DFT results

| formula | system | method | remark | result |
|---|---|---|---|---|
| Sc(CH3)Cp2 adsorbed on Al/Sc-terminated Al3Sc(111) | - | rev-vdW-DF2 | some starts fell apart, so it may be short-lived | shortest interfacial Sc–Al bond, adsorbate Sc to surface Al 2.75 Å; shortest bond from adsorbate Sc to surface Sc 3.68 Å; shortest interfacial C–Al bond, adsorbate C to surface Al 2.21 Å; shortest interfacial C–Sc bond, adsorbate C to surface Sc 2.54 Å; shortest interfacial H–Sc bond, adsorbate H to surface Sc 2.23 Å; longest intra-adsorbate Sc-C bond length 2.81 Å |
| bare Co(0001) | reaction C2H3O2* → C2H3O* + O* at a full inhibitor layer of acetic acid (bound by AcOH → C2H3O2* + ½ H2; 6.8 per nm²), 1.47 nm² cell | r²SCAN+rVV10 | this method missed its lab check on layers' densities and losses; other bonds change too; the products may lie far above their lowest places | reaction energy excluding product desorption 1.10 eV |
| Si–Ge bond cleavage in SiH<sub>2</sub>(GeH<sub>3</sub>)-GeH<sub>3</sub> (a cluster model of SiGe) by HF<sub>2</sub>⁻ in aqueous solution | extra explicit waters: 3, etchant: 1 M, mechanism: associative | ωB97M-V/C-PCM//B3LYP-D4 | this method missed its lab check | Gibbs energy ΔG of the 2-fold H-transfer transition state TS4 referenced to the separate reactants at 25 °C 79.9 kJ mol⁻¹; ΔG(separated reactants → product complex) at 25 °C -46.8 kJ mol⁻¹ |
| Mo(110)-(2×1)-O (θ = 1/2, 3-fold hollow sites) | C atom (bonded to 3 H and C; one of 2 alike) of intact adsorbed 3-hexyne, coverage 0.89 × 10¹⁴ cm⁻² | RPBE ΔSCF on r²SCAN+rVV10 geometries | not checked against measurements; a bond of the surface opens | core-level C 1s binding-energy shift (relative to C bonded to 3 H and C in gaseous hexyne, after adding the adsorbate-free surface's work function) -1.19 eV |
| amorphous InGaZnO4 of low density (4.75 g/cm³) | O atom (bonded to 1 In, 1 Ga and 2 Zn at 1.86 to 2.19 Å), defect-free, quenched sample 3 | DFT (r2SCAN) | such values missed their lab check; a learned potential made the glass; the sign means little, as η is near 1 | C_Q(¹⁷O) 1.71 MHz; asymmetry η<sub>Q</sub> of the quadrupole coupling tensor 0.99 |
| S segregated at the Σ3 (111)[1-10] symmetric tilt grain boundary in fcc Cu | one solute per 0.66 nm² of boundary area | RPBE | only its sign in r2SCAN was checked against measurements | Rice-Wang ΔW<sub>sep</sub> per solute, most favorable free-surface site on either side of the fracture (< 0 embrittling) -1.99 eV |
| gas-phase dissociation Ni(NMe2)2 → Ni(NMe2) + NMe2 | - | PBE0-D3(BJ)//ωB97X-D3(BJ) | not checked against measurements; a ground state's spin is unsure | BDE(0 K) 2.89 eV |
| charge-compensated Mo-doped monoclinic HfO<sub>2</sub> (P21/c) with Mo on 12.5% of the metal sites and metal vacancies on 6.25% of the metal sites | no applied stress, one SQS realization with cell contents Hf<sub>26</sub>Mo<sub>4</sub>O<sub>64</sub> | DFT-PBEsol | not checked against measurements | energy difference from the polar Pca2_1 phase, E − E(Pca2_1) -58.6 meV per formula unit |
| gaseous FeCl2(CO) | name: carbonyldichloroiron | ωB97M-V//ωB97X-D3(BJ) | - | iron 3d content of the orbital containing the added electron in the relaxed negative ion 56 %; carbon 2p content of the orbital containing the added electron in the relaxed negative ion 18 %; oxygen 2p content of the orbital containing the added electron in the relaxed negative ion 11 %; chlorine 3p content of the orbital containing the added electron in the relaxed negative ion 11 %; rms radius of the added electron's orbital at the anion equilibrium geometry 1.6 Å |
| subsurface N_i in WSi<sub>2</sub>(112) (tetragonal, Si termination) | N coverage of 1.2 atoms/nm², most favorable site at most 2.15 Å beneath the surface | rev-vdW-DF2 | - | maximum displacement of the host atoms 1.14 Å; host strain energy E<sub>strain</sub> 1.78 eV |
| amorphous In-Ga-Zn oxide (In:Ga:Zn = 1:2:1) | 13 O atoms (those within 4 Å of the defect) at an O vacancy (charge 0; the missing O was bonded to 1 In and 2 Ga; nearest metals Ga at 1.4 Å, In at 1.7 Å, Ga at 2.9 Å, Zn at 3.3 Å and Ga at 3.4 Å) | DFT (r2SCAN) | not checked against measurements; a learned potential made the glass | mean O 1s binding energy shift in the initial-state approximation, relative to the same atoms without the defect -0.10 eV |
| bare Ru(0001) surface | reaction Ru(chd)(CO)3 → Ru(chd)(CO)2* + CO* (Ru(chd)(CO)3 = tricarbonyl(1,3-cyclohexadiene)ruthenium) at a full inhibitor layer of (dimethylamino)trimethylsilane (bound by SiMe3(NMe2) → SiC5H14N* + ½ H2; 1.9 per nm²), supercell area 1.57 nm², p<sub>gas</sub> = 10 Pa | transition-state theory on optB88-vdW//r²SCAN+rVV10 | not checked against measurements; from a constrained structure, not a true saddle; the inhibitors move aside, over an unknown barrier; the rate leaves out the wait in a deeper state, so may be far too fast; the top may be a constrained point on the way into the layer; with estimated vibrations | Arrhenius activation energy of the reaction from the adsorbed state at 250 °C 0.05 eV; log10 of the rate constant from the adsorbed state in s⁻¹ at 250 °C 11.5; decadic logarithm of the reverse reaction rate constant, k in s⁻¹, at 250 °C -5.1; log10 of the reactive uptake coefficient at 250 °C -1.8 |
| gas-phase reaction InMe2(hmds) → InMe2 + hmds | hmds: bis(trimethylsilyl)amido | a collision-limit estimate on r²SCAN-D4//PBE0-D3(BJ) | not checked against measurements | upper limit of log10 k∞ (k∞ in s⁻¹) at 200 °C -14.6; upper limit of log10 k∞ (k∞ in s⁻¹) at 300 °C -8.4; upper limit of log10 k∞ (k∞ in s⁻¹) at 400 °C -4.1 |
| (2×1)-reconstructed Si(100) carrying one H on every dimer atom | etch step (*Si)2(*SiH)SiH + HCl(g) → (*Si)2(*SiH)SiCl + H2(g) (HCl replacing H), A = 1.18 nm² per surface cell | r²SCAN+rVV10 | - | zero-point energy contribution to the activation energy from the adsorbed state -0.03 eV; difference in zero-point vibrational energy between the transition state and the separated reactants 0.00 eV; zero-point correction to the adsorption energy before reaction 0.03 eV; zero-point vibrational energy correction to the overall reaction energy, separated reactants to separated products -0.08 eV |
| the gas-phase dissociative ionization e⁻ + RhOBr → RhBr + O⁺ + 2 e⁻ | - | r²SCAN-D4//ωB97X-D3(BJ) | not checked against measurements | 0 K thermochemical threshold energy 17.97 eV |
| low-cristobalite SiO<sub>2</sub> (101) facet terminated by single silanols at 4.9/nm² | C atom (in C4H11O2Si; bonded to 3 H and O) of the adsorbed product of the step O-Si(nPr)(OMe)2* + H2O → O-Si(nPr)(OH)(OMe)* + MeOH (earlier: Si(nPr)(OMe)3 binds at O-H and loses OMe as MeOH), coverage 0.61 × 10¹⁴ cm⁻² | r²SCAN on r²SCAN+rVV10 geometries | the product may have lower forms | net Bader charge of the carbon atom in the ground state 0.53 e; Bader charge of C with the core hole (hole charge included) -0.55 e; Bader electrons gained by the adsorbate upon core-hole creation (overestimates the charge transfer) 0.08 |